Computed values

reaction Al(CH3CH(CH2)CH3)2(Me-amd)* → Al(CH3CH(CH2)CH3)2* + Me-amd* on Al-terminated θ-CuAl2(001), Me-amd: N,N'-dimethylacetamidinate by RPBE//rev-vdW-DF2 (remark: the path may rise further; only an estimate, as no saddle converged; the reactant is unbound in this method, so this means little) => activation barrier relative to the adsorbed reactant 1.05 eV
InGaZnO4 (No. 10), Al_Zn, Ga and Zn ordered in rows, charge +1, atom: Al with 5 O at 1.79 to 2.24 Å, part of the defect by r2SCAN => ground-state Bader charge of Al 2.50 e